{"compound": "structural model 2 of SiO2 on (111)-oriented Si", "system": "Si atom (bonded to 3 O at 1.59 to 1.89 Å and 1 Si at 2.35 Å; 3.3 Å from the defect's centre; 0.6 Å into the amorphous SiO2 from the interface) at a Si dangling bond (backed by three O) (charge +1; 1.0 Å into the amorphous SiO2 from the interface) in a stack", "method": "DFT-HSE06", "remark": "one small model of the interface", "intrinsic-atomic-orbital (IAO) charge of Si (ground state) [e]": 1.40}
{"compound": "SiO2 (nitrided) on SiC (4H polytype, polar planes)", "system": "Si atom (bonded to 3 O at 1.56 to 1.58 Å; 2.3 Å from the defect's centre; 5.8 Å into the amorphous SiO2 from the interface at the Si face (0001) of 4H-SiC) at an O vacancy (charge +2; 3.9 Å into the amorphous SiO2 from the interface at the Si face (0001) of 4H-SiC) in a stack", "method": "DFT-HSE06", "remark": "one small model of the interface", "intrinsic-atomic-orbital (IAO) charge of Si (ground state) [e]": 1.92}